β-Si3N4, vacant silicon site, -1 charge state, S = 1/2, symmetry close to C1 | DD-PBE0 on HSE06 geometries | net spin on all the N atoms 0.98 electrons | net spin on all the Si atoms 0.02 electrons
alpha-quartz SiO2 (P3221), N on O's site, charge 0, spin 1/2, about C1 symmetry | r2SCAN on HSE06 geometries | net spin on all the N atoms 0.87 electrons | net spin on all the O atoms 0.12 electrons | net spin on all the Si atoms 0.01 electrons
diamond cubic Si, nitrogen at a substitutional site neighboring platinum at a substitutional site, 0 charge state, S = 1/2, symmetry close to C1 | DD-PBE0 on HSE06 geometries (remark: this charge is never the stable one) | net spin on all the N atoms 0.02 electrons | net spin on all the Pt atoms 0.23 electrons | net spin on all the Si atoms 0.75 electrons
sinoite (Si2N2O), nitrogen-on-oxygen antisite neighboring a vacant oxygen site, spin-1/2 center with charge 0, near-Cs symmetry | DFT-HSE06 | net spin on all the N atoms 0.98 electrons | net spin on all the O atoms 0.01 electrons | net spin on all the Si atoms 0.01 electrons
wurtzite ZnO (P63mc), nitrogen replacing oxygen neighboring a zinc self-interstitial, +2 charge state, S = 1/2, symmetry close to C1 | DFT-HSE06 | net spin on all the N atoms 0.73 electrons | net spin on all the O atoms 0.18 electrons | net spin on all the Zn atoms 0.09 electrons
monoclinic ZrO2, nitrogen in an interstitial position, -2 charge state, S = 1/2, symmetry close to C1 | PBEsol on HSE06 geometries (remark: this charge is never the stable one) | net spin on all the N atoms 0.66 electrons | net spin on all the O atoms 0.33 electrons | net spin on all the Zr atoms 0.01 electrons